Calculated properties

bare RuAl(110) surface, surface Al atom (bonded to 6 Ru and 2 Al, and to O of the adsorbate; 0.1 Å above the adsorbate-free surface's top heavy atom) beside intact adsorbed HCOOH, surface coverage 1.00 nm⁻² by r2SCAN+rVV10 (remark: at best metastable, as a reacted form is lower) => shortest bond length Al-Ru 2.52 Å, longest bond length Al-Ru 2.68 Å, shortest bond length Al-Al 2.95 Å, longest bond length Al-Al 2.97 Å, bond length Al-O (to the adsorbate) 1.93 Å